compound	symmetry	system	theory	vacuum work function [eV]
Ce3GaC (111)	Pm-3m	-	DFT (r2SCAN)	3.23
Cu3In	Pmmn	(001) surface	DFT (r2SCAN)	4.29